Simulation summary

AsCa2Pd (P21/m) was studied in r2SCAN, where its energy of formation equals -0.99 eV per atom. AuK2MnS4 (Fddd) was studied in r²SCAN+rVV10, where its energy of formation equals -0.77 eV per atom. F4Ti (C2/c) was studied in r²SCAN+rVV10 shifted to the HSE06 gap, where its refractive index at long wavelengths equals 1.61, its electronic permittivity equals 2.58, its refractive index at 589 nm equals 1.62, its birefringence at long wavelengths equals 0.080, its birefringence at 589 nm equals 0.084 and its Abbe number equals 48. Within r²SCAN+U, O9P2U2 (Cmce) is found to have an electron mass (along b) of 18 m_e and an electron mass (along a) of 28 m_e. Within r²SCAN+U, RaCo2(PO4)2·H2O (C2) is found to have a sizes of spin moments (with spin-orbit coupling, Co) of 2.59 μB. Within r2SCAN, LaNiAsO (P4/nmm) is found to have a states at the Fermi level per eV per atom of its element (La 5d) of 0.14, a states at the Fermi level per eV per atom of its element (La 4f) of 0.054, a states at the Fermi level per eV per atom of its element (Ni 3d) of 0.66, a states at the Fermi level per eV per atom of its element (As 4s) of 0.012, a states at the Fermi level per eV per atom of its element (As 4p) of 0.51 and a states at the Fermi level per eV per atom of its element (O 2p) of 0.037. Within r2SCAN, PtY5 (C2/m) is found to have a resistivity times mean free path along worst axis of 30.3 ×10⁻¹⁶ Ω m² and a spin polarisation of current of -4 %. In3Se8Y3Zr (R-3m) was studied in r²SCAN+rVV10, where its band centre from the valence band top (filled shells, Se 4p) equals -3.44 eV. Within r²SCAN shifted to the HSE06 gap, Na2Al2ZrS6 (C2/m) is found to have a computed onset above band gap of 0.36 eV, an onset of direct absorption at 10 per μm of 3.23 eV, a direct absorption at 589 nm of 0.00 per μm and an efficiency of an ideal solar cell 0.5 μm thick by direct absorption of 6.1 %. Within r²SCAN+rVV10 shifted to the HSE06 gap, Br6Fr2HoLi (Fm-3m) (remark: 4f levels left out) is found to have a refractive index at long wavelengths of 1.83, an electronic permittivity of 3.35, a refractive index at 589 nm of 1.86, a Abbe number of 34, an onset of direct absorption at 1 per μm of 5.61 eV and a computed onset above band gap of 0.16 eV. Within r2SCAN, La4Pd12Si (Im-3m) is found to have a nearest neighbours (Pd–Si) of 2.41 Å, a nearest neighbours (Pd–Pd) of 2.85 Å and a nearest neighbours (La–Pd) of 3.03 Å. MgCdS2 (R-3m) was studied in r2SCAN, where its energy above hull equals 60 meV/atom, its cohesive energy equals 3.36 eV/atom and its density equals 4.38 g/cm³. C24H30Cd2N2O10 (P-1) was studied in r²SCAN+rVV10, where its elastic constant (C11) equals 30.2 GPa, its elastic constant (C12) equals 16.5 GPa, its elastic constant (C13) equals 18.7 GPa, its elastic constant (C22) equals 30.9 GPa, its elastic constant (C23) equals 13.5 GPa and its elastic constant (C33) equals 32.1 GPa. Within HSE06, GaSb3SnZn (Imm2) is found to have a computed band gap of 0.32 eV. Within HSE06, SeSi2 (Cmcm) is found to have an electron mass in the lightest direction of 0.14 m_e, an electron mass in the heaviest direction of 22 m_e, an electron density of states mass of 0.86 m_e, an effective density of conduction states at 300 K of 2e+19 per cm³, a hole mass of 0.32 m_e and a hole mass in the lightest direction of 0.15 m_e. CaGa2Mg4 (P42/mnm) was studied in r2SCAN, where its field gradient Vzz (Ca) equals -1.11 ×10²¹ V/m², its field gradient's asymmetry (Ca) equals 0.02, its quadrupole coupling size (Ca) equals 1.09 MHz, its highest NQR line (Ca) equals 0.234 MHz, its field gradient Vzz (Mg) equals 1.09 ×10²¹ V/m² and its field gradient's asymmetry (Mg) equals 0.04.